{"formula": "L12 NdPt₃", "case": "compare: structure", "xc": "LDA against the same structure relaxed again", "E − E_ref (LDA, ref: lower-energy structure in the trial report) [meV per atom]": 63}
{"formula": "rocksalt ZrN", "case": "compare: structure", "xc": "LDA against the same structure relaxed again", "E − E_ref (LDA, ref: lower-energy structure in the trial report) [meV per atom]": 2}